Formula; System; Functional; Remark; Result
Si3N4 on the polar faces of Al0.25Ga0.75N; "N atom (bonded to 2 Si at 1.64 to 1.65 Å with an angle of 137°; 3.0 Å from the defect's centre; 3.7 Å into the amorphous Si3N4 from the interface at the N face (000-1) of Al0.25Ga0.75N) at an N vacancy (charge -1; 1.8 Å into the amorphous Si3N4 from the interface at the N face (000-1) of Al0.25Ga0.75N) in a stack"; HSE06 ΔSCF; "atoms' shifts narrowly missed their lab check; one small model of the interface; includes this model's interface dipole"; N 1s binding energy minus its average over interior sites of the Al0.25Ga0.75N without the defect -2.23 eV
OH-terminated m-HfO2(-111) (terminal OH: 2.3 nm⁻², bridging OH: 2.3 nm⁻²); "N atom (in C8H20HfN2; bonded to 2 C and Hf) of the adsorbed product of the step O-H* + O-Hf(NEt2)3* → (O)2Hf(NEt2)2* + HNEt2 (earlier: Hf(NEt2)4 binds at O-H and loses NEt2 as HNEt2), adsorbed at a surface density of 0.76 × 10¹⁴ per cm²"; r2SCAN ΔSCF on r2SCAN+rVV10 geometries; "not checked against measurements; the product may have lower forms"; "core-level N 1s binding-energy shift (relative to N bonded to 2 C and Hf in gaseous Hf(NEt2)4) -0.08 eV; initial-state part of the N 1s shift (relative to N bonded to 2 C and Hf in gaseous Hf(NEt2)4) 0.73 eV; final-state (screening) part of the N 1s shift (relative to N bonded to 2 C and Hf in gaseous Hf(NEt2)4) -0.81 eV"